Compound  Case  Theory  Remark  log10 of the ratio of the uptake rate on Ru(0001) to that on SiOCH at 250 °C  log10 of the ratio of the uptake rate on Ru(0001) to that on SiOCH at 350 °C
Ru(0001) (bare) versus SiOCH, represented by methylated amorphous SiO$_{2}$ with 2.8 Si–CH$_{3}$ and 1.4 OH per nm²  initial uptake of bis(ethylcyclopentadienyl)ruthenium after the inhibitor 1,2,4-triazole (100 Pa; a layer with a one-molecule gap in each cell wherever it stays), precursor at 10 Pa  transition-state theory on optB88-vdW//r2SCAN+rVV10 (no better than guessing on published processes)  r2SCAN+rVV10 missed its lab check on sticking probabilities; first steps on ideal surfaces, not a film's selectivity; one patch of a glass that a learned potential made; the slab may have a lower form; this approach missed its lab check on selectivity; uptake on Ru(0001) may be too high; uptake on SiOCH may be too high  14.4  11.4